Calculated properties

According to DFT (LDA), an atomically thin sheet of ordered Sn0.5Ge0.5Se [No. 26] (2 ML) (remark: doubtful) has a VBM depth below vacuum of 5.01 eV.
According to DFT-PBEsol, W2MoSi6 [C2/m] has an electronic density of states near the Fermi level (within about 0.2 eV) of 0.085 states/eV per atom.
According to MACE-MPA-0+D3(BJ) (machine-learned potential), a sheet of In2TeSe [Cm] (1 layer) has an energy of cleavage of 0.30 J m-2.
According to DFT-r2SCAN, the (010) TiIrO4 surface [No. 65] (thickness t = 12.9 Å) has an electronic density of states near the Fermi level (within about 0.2 eV) of 0.455 states/eV per atom.
At the DFT-PBEsol level, the (100) Co2PtAl surface [No. 139] (thickness t = 7.3 Å) shows an electronic density of states near the Fermi level (within about 0.2 eV) of 1.229 states/eV per atom, a spin polarization P close to the Fermi level of -63.61 % and a largest atomic spin magnetic moment of 1.460 μB.
At the TPSS level, the (11-20) ordered PbS0.5Se0.5 surface [No. 160] (thickness t = 8.4 Å) shows a VBM depth below vacuum of 4.54 eV.
At the DFT-r2SCAN level, magnesium at the nickel position (4-fold site) in Ni3S4 (trinickel tetrasulfide) [No. 141] (1 of 12 replaced) shows an a-axis lattice constant of 6.712 angstrom, a c-axis length of 9.547 angstrom, a mean dopant–neighbour distance over the 4 closest atoms of 2.362 angstrom and a volumetric strain based on volume per atom of 3.842 %.
According to PW91, a neutral vacant iridium site in Al2Ir [No. 123] (supercell size: 24 atoms) has an electronic density of states near the Fermi level (within about 0.4 eV) of 0.361 states/eV per atom.
According to DFT-PBE, IrCo2Ni3Al6 [Fmmm] has an a-axis lattice constant of 5.760 angstrom, a unit-cell parameter b of 5.761 angstrom and a c-axis length of 17.80 angstrom.
According to PET-MAD-S 1.6 (machine-learned potential), the (100) Ba2PdO3 surface [No. 71] (thickness t = 9.7 Å) has a surface energy γ of 1.28 J m-2.
According to DFT-PBEsol, the (010) surface of CaC2-II [C2/c] (8.2 Å film) has an electron affinity of 3.40 eV.
At the DFT-PBEsol level, the (010) marcasite-type ruthenium diantimonide surface (thickness t = 6.7 Å) shows a WF of 4.70 eV.
According to PBE0@PBE, a sheet of WMoO6 [Pm] (2 layers) (remark: doubtful) has a VBM depth below vacuum of 10.27 eV.
According to PET-OMat-S (machine-learned potential), MnFe2Ni3 [P2/m] has a bulk modulus B of 119 GPa.
At the PBE+D3(BJ) level, an atomically thin sheet of ordered HfS0.75Se1.25 [No. 8] (1 monolayer) shows a computed energy band gap of 0.62 eV.
According to DFT-PBEsol, the (110) B2 cobalt monosilicide surface (thickness t = 5.8 Å) has a ⟨d_NN⟩ of 2.340 angstrom, a film thickness measured between the outermost atomic centers of 4.077 angstrom and a minimum nearest-neighbour distance of 2.291 angstrom.
According to PET-OMat-S (machine-learned potential), gold at the nickel position in half-Heusler ScNiSb (1 of 8 replaced) has a substitution energy E_sub of 0.75 eV.
At the PBE+D3(BJ) level, lead at the antimony position (site 3 of 3) in BiSbTe2 [No. 156] (1 of 9 replaced) (remark: doubtful) shows a substitution energy E_sub of 0.39 eV.
At the DFT-r2SCAN level, ordered Hf0.125Zr0.875C [No. 12] shows a V/N of 13.0 Å³ per atom.
At the DFT-PBEsol level, the (100) surface of CoNiAl2 [P21] (13.7 Å film) shows a computed energy band gap of 0.00 eV.
According to revPBE+D3, CaZn2P2 [No. 164] has a computed largest energy gap near the Fermi level of 0.998 eV and a computed E_LUMO − E_HOMO of 0.998 eV.
According to DFT-PBE, Rb2CdI2Cl2 [No. 139] has a ΔH_f of -1.50 eV per atom.
According to SevenNet-0 (machine-learned potential), RuNiSi2 [No. 31] has a bulk modulus B of 165 GPa.
According to RPBE, phosphorus at the silicon position (site 2 of 2) in 4H-silicon carbide (+1.2% biaxial strain in the (0001) plane, 1/16 doping) (remark: doubtful: it includes the strain energy of another functional's geometry) has a substitution energy E_sub of 2.11 eV.
At the DFT-PBEsol level, Si2P2S [No. 36] shows a V/N of 19.6 Å³ per atom.
According to PET-OMAD-S (machine-learned potential), the (11-20) face of Ca2N (dicalcium nitride) [No. 166] (thickness t = 8.9 Å) has a surface energy γ of 0.77 J m-2.
At the DFT-r2SCAN level, cadmium at the indium position in ScInSi2O7 [No. 5] (1 of 4 replaced) shows an a-axis lattice constant of 6.600 angstrom, a unit-cell parameter b of 8.606 angstrom, a c-axis length of 4.711 angstrom, a mean dopant–neighbour distance over the 6 closest atoms of 2.317 angstrom and a volumetric strain based on volume per atom of 0.797 %.
According to PBE+D3(BJ), an atomically thin sheet of ordered SnS1.5Se0.5 [No. 26] (1 monolayer) has an energy of cleavage of 0.32 J m-2.
According to DFT-PBEsol, Ga2AlAs2Sb [Imm2] (remark: without LO-TO splitting) has a highest-frequency Γ mode without LO–TO splitting of 355 cm^-1.
According to PBEsol+D3, BiSb3Se2Te4 [No. 6] (remark: doubtful: it includes the strain energy of another functional's geometry) has a ΔH_f of -0.23 eV per atom.
According to DFT-PBE, Ba2ZrTiO6 [No. 225] has a density of 6.048 g cm⁻³, a ⟨d_NN⟩ of 2.197 angstrom, an a-axis lattice constant of 8.242 angstrom, an average distance between Zr and its 6 nearest neighbours of 2.118 angstrom and an average distance between Ti and its 6 nearest neighbours of 2.003 angstrom.
According to DFT-PBEsol, the (110) TiNbSi4 surface [No. 22] (thickness t = 6.2 Å) has a WF of 4.24 eV.